{"compound": "a shorted capacitor of wurtzite Al0.67Sc0.33N (0001) between Ta-ended TaN(111) electrodes", "system": "8 cation planes thick, ordered alloy with zigzag chains of the rarer cation, rock-salt TaN strained to fit the film, abrupt single-domain model, polarized from bottom to top, with one N moved from the film's outermost layer into the electrode at the top interface, one per 55 Å², neutral cell, planes counted from the interface that the polarization points away from", "method": "r2SCAN+rVV10", "remark": "not checked against measurements; the electrode is strained by up to 5.4%; an electrode reconstructed; the defect may be spread over several sites", "mean cation Bader charge in cation plane 1 [e]": 2.21, "mean cation Bader charge in cation plane 2 [e]": 2.23, "mean cation Bader charge in cation plane 3 [e]": 2.23, "mean cation Bader charge in cation plane 4 [e]": 2.23, "mean cation Bader charge in cation plane 5 [e]": 2.23, "mean cation Bader charge in cation plane 6 [e]": 2.23}